cubic Y2O3 (space group Ia-3), F on O's site next to F on O's site, charge -1, spin 1/2, about C1 symmetry, nucleus: F with 4 Y at 2.33 to 2.42 Å, 1 F at 2.49 Å and 4 O at 2.58 to 2.65 Å, part of the defect, 4.5 Å from the atom with the most spin / PBEsol on HSE06 geometries (remark: in a test radical the isotropic part was over 25% off the all-electron value) / ¹⁹F isotropic hyperfine interaction A_iso -0.10 MHz / anisotropic ¹⁹F hyperfine constant b (A∥ = a + 2b) 0.34 MHz